Simulation summary

amorphous InGaZnO4 (cooled at 3 K/ps), In atom (neighbours O at 2.05, 2.10, 2.16, 2.20 and 2.30 Å; nearest metal Zn at 3.02 Å), defect-free, quenched sample 8 | r2SCAN ΔSCF (remark: not checked against measurements; a learned potential made the glass) | In 3d core-level binding energy shift relative to the In average in the defect-free film 0.37 eV